We ran r²SCAN on a W-for-Ti substitution in ScTiIrCo (space group F-43m, cubic) (on 1 of 8 sublattice sites) and found that its substitutional energy is 1.9 eV.

When a Bi-for-W substitution (next to 6 Se) in ordered W0.75Mo0.25Se0.75Te1.25 (space group P3m1, trigonal) (on 1 of 9 sublattice sites) is calculated with optB88-vdW (remark: doubtful: it includes the strain energy of another functional's geometry), the substitutional energy is 2.2 eV.

We ran HSE06 on Sb substituting for Sn (site 1 of 2) in SnSiGe2 (space group Pmc21) (1 in 8) (remark: doubtful) and found that its substitutional energy is 0.7 eV.

When a Bi-for-Sb substitution in Pd6SiSb2 (space group P31m, trigonal) (on 1 of 12 sublattice sites) is calculated with GGA-PBEsol, the substitutional energy is 0.6 eV.

When a Ga-for-In substitution (site 2 of 6) in In6Se5S (space group P3m1, trigonal) (on 1 of 18 sublattice sites) is calculated with r²SCAN+D3(BJ)-ATM, the substitutional energy is 0.0 eV.

When Mn substituting for V in V4Al5 (space group I4/mmm) (1 in 12) is calculated with PET-OMat-S (machine-learned potential), the substitutional energy is 0.2 eV.

We ran r²SCAN+rVV10 on a Si-for-Zn substitution in kesterite CZGS (space group I-4, tetragonal) (on 1 of 5 sublattice sites) (remark: doubtful: it includes the strain energy of another functional's geometry) and found that its substitutional energy is 3.0 eV.

We ran r²SCAN+rVV10 on Mn substituting for Hf (10-fold site) in Hf3Te2 (space group I4/mmm) (1 in 15) and found that its substitutional energy is 1.3 eV.

When Na substituting for Si (site 2 of 3) in open-framework Si (Si24) (space group Cmcm) (1 in 36) is calculated with LDA (remark: doubtful: it includes the strain energy of another functional's geometry), the substitutional energy is 2.6 eV.

When a Sn-for-Ge substitution in HfRh6Ge3P (space group P-6m2, hexagonal) (on 1 of 9 sublattice sites) is calculated with TM (remark: doubtful: it includes the strain energy of another functional's geometry), the substitutional energy is 0.8 eV.

When a Se-for-Te substitution (site 1 of 2) in mitrofanovite Pt3Te4 (space group R-3m, rhombohedral) (on 1 of 16 sublattice sites) is calculated with optB88-vdW (remark: doubtful: it includes the strain energy of another functional's geometry), the substitutional energy is 0.0 eV.

We ran r²SCAN on Ir substituting for Nb in ilmenite-type LiNbO3 (space group R-3) (1 in 8) (remark: doubtful) and found that its substitutional energy is 8.5 eV.

We ran HSE06 on a Zn-for-Pd substitution in NbRh2Pd (space group P4/mmm, tetragonal) (on 1 of 8 sublattice sites) (remark: doubtful: it includes the strain energy of another functional's geometry) and found that its substitutional energy is -0.3 eV.

When a Co-for-Sn substitution in Au5Sn (space group R32, rhombohedral) (on 1 of 4 sublattice sites) is calculated with r²SCAN (remark: doubtful), the substitutional energy is 0.8 eV.

We ran r²SCAN on a Sb-for-Te substitution (site 3 of 4) in TaMo3S4Te4 (space group Pm, monoclinic) (on 1 of 8 sublattice sites) (remark: doubtful: it includes the strain energy of another functional's geometry) and found that its substitutional energy is 1.1 eV.

We ran vdW-DF2 on an Al-for-Cd substitution in Ag2CdSnSe4 (space group Pm, monoclinic) (on 1 of 4 sublattice sites) (remark: doubtful: it includes the strain energy of another functional's geometry) and found that its substitutional energy is -1.6 eV.

We ran PET-OMAD-S (machine-learned potential) on a Ba-for-Sr substitution (3-fold site) in Sr2Ag (space group C2/m, monoclinic) (on 1 of 24 sublattice sites) and found that its substitutional energy is 0.1 eV.

We ran r²SCAN+D3(BJ) on a Se-for-I substitution in MgH4O2I2 (space group C2/m, monoclinic) (on 1 of 6 sublattice sites) (remark: doubtful: it includes the strain energy of another functional's geometry) and found that its substitutional energy is 2.2 eV.

When a Sc-for-Hf substitution in HfPdSi (space group Pnma, orthorhombic) (on 1 of 8 sublattice sites) is calculated with r²SCAN, the substitutional energy is -0.1 eV.

We ran SOGGA11 on Mg substituting for Te (6-fold site) in Te4O9 (space group R-3) (1 in 8) (remark: doubtful: it includes the strain energy of another functional's geometry) and found that its substitutional energy is 3.4 eV.

When a Cl-for-C substitution in Ni3InC (space group R-3m, rhombohedral) (on 1 of 7 sublattice sites) is calculated with r²SCAN+SOC (remark: doubtful: it includes the strain energy of another functional's geometry), the substitutional energy is 1.3 eV.

We ran PET-MAD-S 1.6 (machine-learned potential) on a Pb-for-As substitution (site 1 of 2) in SrLaAs2O8 (space group I-4, tetragonal) (on 1 of 4 sublattice sites) and found that its substitutional energy is 5.1 eV.

When a Ga-for-Sn substitution in ZrSnS3Se (space group Pmn21, orthorhombic) (on 1 of 4 sublattice sites) is calculated with r²SCAN+D3(BJ), the substitutional energy is 0.6 eV.

When a S-for-Bi substitution in indium monobismuthide (space group P4/nmm, tetragonal) (on 1 of 16 sublattice sites) is calculated with MACE-MPA-0 (machine-learned potential), the substitutional energy is -0.5 eV.

When Si substituting for As in Al4P3As (space group P3m1) (1 in 4) is calculated with GGA-PBEsol, the substitutional energy is 2.0 eV.

We ran vdW-DF on an Au-for-Ir substitution in IrCoCu2Al6 (space group P3m1, trigonal) (on 1 of 4 sublattice sites) (remark: doubtful: it includes the strain energy of another functional's geometry) and found that its substitutional energy is 1.6 eV.

We ran r²SCAN on a P-for-N substitution (site 4 of 4) in Nb5WC2N4 (space group P3m1, trigonal) (on 1 of 16 sublattice sites) and found that its substitutional energy is 3.0 eV.

We ran SevenNet-0+D3(BJ) (machine-learned potential) on an In-for-Zn substitution (site 2 of 2) in BeZnTe2 (space group Cm, monoclinic) (on 1 of 8 sublattice sites) and found that its substitutional energy is 0.2 eV.

We ran r²SCAN on a Ti-for-In substitution in ordered CuIn0.5Al0.5SSe (space group P1, triclinic) (on 1 of 4 sublattice sites) and found that its substitutional energy is -1.1 eV.

We ran PET-OMat-S (machine-learned potential) on a Hg-for-Ag substitution in Pd5AgP (space group P4/mmm, tetragonal) (on 1 of 4 sublattice sites) and found that its substitutional energy is -0.4 eV.

We ran GGA-PBEsol on Cd substituting for Au in ZrAuGe2 (space group C2/m) (1 in 8) and found that its substitutional energy is 0.1 eV.

When Mn substituting for Zr (site 1 of 3) in Zr6NbC7 (space group R-3m) (1 in 18) is calculated with HSE06 (remark: doubtful: the cell isn't fully relaxed), the substitutional energy is 4.2 eV.